The [010] step on the (100) surface of platinum (Fm-3m) (single-layer height, without reconstruction) was studied in PBEsol (remark: the same calculation in r2SCAN+rVV10 missed its lab check; not converged with the slab's thickness or the k-mesh; sensitive to numerical error, as the lowest step costs so little), where its ratio of this step's formation energy per unit length to that of the step along [011] equals 4.49.